First-principles data

| Formula | Symmetry | System | Method | Result |
|---|---|---|---|---|
| Hf2 Te1 | C2/m | - | DFT-PBEsol | formation energy -0.5 eV atom⁻¹ |
| B1 Te3 W1 | P-3m1 | - | DFT-HSE06 | calculated min. direct gap 1.37 eV; calculated SOC-corrected band gap 1.03 eV |
| Ge11 Li1 Mn11 O36 S1 | P1 | - | DFT-HSE06 | D_calc 4.57 g/cm^3; energy above the convex hull of competing phases 55 meV per atom |
| Be1 Rh2 S4 | Fd-3m | - | DFT-r2SCAN | formation energy -0.7 eV atom⁻¹ |
| Co8 Ge1 Y3 | P6_3/mmc | compare: mixture | PBEsol against the same mixture relaxed again | formation energy with respect to competing phases (PBEsol) 12 meV per atom |
| Nb1 O5 Sb1 | P-1 | neutral oxygen-site vacancy | r2SCAN with the RPA's correction | RPA-corrected oxygen vacancy formation energy 2.87 eV |
| melilite-type Sr2MgSi2O7 (001) | - | atoms: as cut | r2SCAN+rVV10 | semi-local DFT ionization potential (IP) 1.44 eV; semi-local DFT electron affinity (EA) -3.77 eV |
| Nd2Pd2O7 | Fd-3m | - | DFT-r2SCAN | V/N 13 Å3/atom |
| Au5 Bi6 Re1 Sb6 | P-3 | - | DFT-r2SCAN | V/N 26 Å3/atom |
| tetragonal TlInSe2 | I4/mcm | - | an optimally tuned hybrid (PBE-based, with a spin-orbit correction) | calculated difference between the minimum direct gap and the fundamental gap with the optimally tuned hybrid functional 0.00 eV |
| Rh4Pd4Zn6Te | P4mm | (001) surface | RPBE | E_ads(H) from RPBE -0.15 eV |
| Sn5As6 | R-3m | - | DFT-r2SCAN | formation energy 0.0 eV atom⁻¹ |